C15H9F5N2O2 in No. 2 by r²SCAN+rVV10 -> hole mass (at 9° from the normal to the ab plane) 10 m_e
Cs2HfSe3 in No. 63 by r²SCAN+rVV10 -> hole mass (along c) 0.19 m_e, hole mass (along b) 3.5 m_e, hole mass (along a) 32 m_e